Compound	Space group	System	Theory	Remark	Enthalpy of dissolution of the solute from its elemental form [eV]
CrB4	Pnnm	dilute O solute on B's site	r2SCAN	with a chemical potential of -0.15 eV for the replaced atom	1.17
Mo5Ge3 (molybdenum germanide)	I4/mcm	isolated As impurity	r2SCAN	it replaces Ge; with a chemical potential of -0.14 eV for the replaced atom	0.14
Nb3Al2C (niobium aluminum carbide)	P4_132	isolated Ta impurity	r2SCAN	it replaces Nb; with a chemical potential of -0.46 eV for the replaced atom	-0.41
AlB2-type yttrium disilicide	-	isolated Sn impurity	r2SCAN	it replaces Si; with a chemical potential of 0.0 eV for the replaced atom	1.02